DFT results

Task: estimate the r²SCAN result for D019 Ti3In.
Answer: square root of the Fermi-surface average of v_F² 2.29 10⁵ m/s, a-axis plasma frequency 1.86 eV, ħω_p,b 1.86 eV and plasma frequency along the c axis 2.87 eV

Task: estimate the r²SCAN result for tetragonal Au2Cd3 (space group I4/mmm, tetragonal).
Answer: square root of the Fermi-surface average of v_F² 13.52 10⁵ m/s, a-axis plasma frequency 8.51 eV, ħω_p,b 8.51 eV and plasma frequency along the c axis 7.53 eV

Task: estimate the r²SCAN result for orthorhombic TiV2C (space group Cmcm, orthorhombic).
Answer: square root of the Fermi-surface average of v_F² 2.58 10⁵ m/s

Q: What does r²SCAN give for tetragonal Y5AlTe4 (space group I4/m, tetragonal)?
A: The square root of the Fermi-surface average of v_F² is 6.12 10⁵ m/s, the a-axis plasma frequency is 3.22 eV, the ħω_p,b is 3.22 eV and the plasma frequency along the c axis is 3.82 eV.